First-principles data

Crystal  Space group  System  Theory  Surface formation energy [J m-2]
ErGePd2  Pnma  (210) surface plane  r²SCAN  1.41
Cd3Th  P6_3/mmc  (21-30) surface plane  r²SCAN  0.98
cubic BiLi3  -  (111) surface plane  r²SCAN+rVV10  0.54
Sc16CrAl47  I4/mmm  (110) surface  r²SCAN  1.46
MgPtSr  Pnma  (101) surface plane  r²SCAN  0.69
AuInO2  P6_3/mmc  (21-30) surface plane  r²SCAN  0.98
Cu3Mo2O9  P-1  (010) surface plane  r²SCAN  0.47
KBi2  Fd-3m  (111) surface  r²SCAN+rVV10  0.39
NV8  P4_2/mnm  (310) surface plane  r²SCAN  2.98
fergusonite-type NdO4Ta  -  (010) surface plane  r²SCAN  0.80
Th3Ni3Sn4  I-43d  (310) surface, no spin  r²SCAN  1.29
GeS4Zn2  I-42m  (211) surface plane  r²SCAN  0.51